| Compound | Symmetry | System | Theory | Remark | Total magnetic moment per cell [μB] | Largest single-site spin moment (m_max) [μB] |
|---|---|---|---|---|---|---|
| Na2SO4-V | - | F on the O site (F_O), 1 in 16 | PBEsol | - | 1 | 0.156 |
| TiSiO4 | Cmmm | Ag on the Si site (Ag_Si), 1 in 4 | PBEsol+U | doubtful: the moment doesn't fit the electron count, so bands are partly filled on this k-mesh | 0.520 | 0.169 |
| InAlN2 | R3m | C on the N site (C_N) (next to 3 Al and 1 In), 25% C | PBE | doubtful | 0.161 | 0.071 |
| TaLi3O4 | Pmn2_1 | neutral Li antisite on the Ta site (Li_Ta), 32-atom cell | PBEsol | - | 4 | 1.101 |
| GeSi2 | P3m1 | neutral Ge vacancy (V_Ge) (next to 4 Ge), 36-atom cell | r²SCAN | doubtful: the moment doesn't fit the electron count, so bands are partly filled on this k-mesh | 0.767 | 0.168 |
| kyanite (Al2SiO5) | - | Mg on the Al site (Mg_Al) (site 2 of 4), 1 in 8 | r²SCAN | - | 1 | 0.120 |
| TaNb2N3 | R32 | neutral Ta vacancy, under -1% of biaxial strain in the (0001) plane, 24-atom cell | PBEsol | doubtful: the moment doesn't fit the electron count, so bands are partly filled on this k-mesh | 0.780 | 0.072 |
| MgCdTe2 | R3m | Ga substituting for Cd, 1 in 7 | PBE | doubtful | 0.249 | 0.053 |
| GaInSeTe | P3m1 | Bi on the Se site (Bi_Se) (next to 3 In), 1 in 8 | LDA | doubtful | 0.000 | 0.000 |
| gamma-HMnO2 | P21/c | Zn substituting for Mn, 12.5% Zn | PBE | not the ground state | 27 | 3.710 |
| BiSb3Se3Te3 | Cm | neutral Bi antisite on the Se site (Bi_Se) (next to 3 Bi and 3 Sb), 30-atom cell | BLYP+D3 | doubtful | 0.465 | 0.089 |
| InAl2N3 | Cmc21 | Hg substituting for In, 1 in 6 | r²SCAN | - | 1 | 0.403 |
| Ga2AlP2As | P3m1 | Mg substituting for Al, 1 in 4 | LAK | doubtful: the moment doesn't fit the electron count, so bands are partly filled on this k-mesh | 0.778 | 0.131 |
| rhombohedral AlBiO3 | - | Cd on the Al site (Cd_Al), 1 in 8 | PBEsol | - | 0.997 | 0.158 |
| MgScGaO4 | R3m | neutral Mg-on-Ga antisite, 28-atom cell | RPBE | - | 1 | 0.164 |
| wurtzite ZnSe | - | As on the Se site (As_Se), 5.56% As | PBEsol | doubtful | 0.209 | 0.029 |